DFT results

Within r2SCAN, Li2ScO2F (#164) (remark: doubtful) is found to have a hole conductivity effective mass (directional harmonic mean) of 1.104 m_e.
K3VO4 (tripotassium vanadate) (#121) (biaxially strained by +1% in the (001) plane) was studied in LDA, where its E_strained − E_unstrained equals 0.414 meV/atom and its half-trace of the in-plane stress tensor (compression negative) equals 0.338 GPa.
Within PBEsol, Ag4I3Br (#121) is found to have an atomic volume of 32 Å³/atom.
Sr3As2 (tristrontium diarsenide) (#164) was studied in PBEsol (remark: doubtful), where its average ε∞ equals 8.896 and its directionally averaged long-wavelength refractive index equals 2.982.